Computed values

Formula	Case	Functional	Remark	Zr 3d5/2 BE (vs. E_vac of the adsorbate-free surface, one-point calibration to experiment) [eV]
clean (-111)-oriented monoclinic ZrO2 surface	surface Zr atom (bonded to 6 O, and to O of the adsorbate; 1.3 Å below the adsorbate-free surface's top heavy atom) beside intact adsorbed MeOH, coverage 0.75 per nm²	r2SCAN ΔSCF on r2SCAN+rVV10 geometries	its lab check passed, but had no case like this; its calibration, in a metal, may not carry over; less sure for a transition metal in a compound	186.79